DFT results

| Formula | Symmetry | Functional | Absorption cross section per unit volume of a small sphere in water from 400 to 700 nm [μm²/μm³] | Absorption cross section per unit volume of a small sphere in water from 700 to 1350 nm [μm²/μm³] |
|---|---|---|---|---|
| BaSrPt8B2 | P6/mmm | DFT (r2SCAN) | 17 | 5.0 |
| tetragonal Zr4ZnGa | P4/mcc | DFT (r2SCAN) | 16 | 5.6 |
| cubic Nb6VSn | Pm-3 | DFT (r2SCAN) | 12 | 3.2 |
| rhombohedral MgAu4Zn2In | R-3m | DFT (r2SCAN) | 9.0 | 2.4 |
| rhombohedral La8Ge3SbTe4 | R-3m | r2SCAN+rVV10 | 12 | 5.7 |
| tetragonal SrNiRhAs2 | P4/nmm | DFT (r2SCAN) | 23 | 6.4 |
| hexagonal Pd5In | P-62m | DFT (r2SCAN) | 19 | 4.3 |
| C15 Laves phase CeMg2 | - | DFT (r2SCAN) | 24 | 4.6 |
| tetragonal MgCoP | P4/nmm | DFT (r2SCAN) | 18 | 10 |
| tetragonal Cu5ZnAl2 | I4/mmm | DFT (r2SCAN) | 20 | 2.2 |
| monoclinic AuSe | C2/c | DFT (r2SCAN) | 17 | 1.8 |
| NaCl-type MnN | - | DFT (r2SCAN) | 28 | 6.0 |
| cubic Ca3PdN | Pm-3m | DFT (r2SCAN) | 17 | 16 |
| orthorhombic La3Zn9Ga2 | Immm | DFT (r2SCAN) | 16 | 4.2 |
| cubic ScW2 | Fd-3m | DFT (r2SCAN) | 12 | 5.2 |
| cubic NbNiCuIn | F-43m | DFT (r2SCAN) | 11 | 5.3 |